With r2SCAN on HSE06 geometries, we obtain for Al on Si's site next to interstitial Cu in alpha-quartz SiO2 (space group P3221) (charge +1, spin 1/2, about C1 symmetry, nucleus: O with 2 Si at 1.63 to 1.66 Å, 2.4 Å from the atom with the most spin) (remark: in a test radical the isotropic part was over 25% off the all-electron value) an isotropic ¹⁷O hyperfine constant A_iso of -11.0 MHz and an electron–nuclear dipolar coupling constant T for ¹⁷O (A∥ = A_iso + 2T) of -4.44 MHz. Calculations on substitutional Si on the Hf site (SiHf) in o-hafnium(IV) oxide (space group Pca2_1) (charge -1, spin 1/2, about C1 symmetry, nucleus: O with 1 Si at 1.71 Å and 2 Hf at 2.11 to 2.23 Å, 1.71 Å from the atom with the most spin) with r2SCAN on HSE06 geometries (remark: the electron may be partly the host's own; in a test radical the isotropic part was over 25% off the all-electron value) yield an isotropic ¹⁷O hyperfine constant A_iso of -53.7 MHz and an electron–nuclear dipolar coupling constant T for ¹⁷O (A∥ = A_iso + 2T) of -7.49 MHz.